Simulation summary

With r2SCAN on HSE06 geometries, we obtain for chromium replacing gallium in GaAs (charge 0, spin 3/2, about C3v symmetry, nucleus: As with 4 Ga at 2.45 Å, 6.25 Å from the atom with the most spin, mean of 3 alike) (remark: rough, as it's sensitive to the k-mesh) a quadrupole coupling eQVzz/h of ⁷⁵As of 4.73 MHz.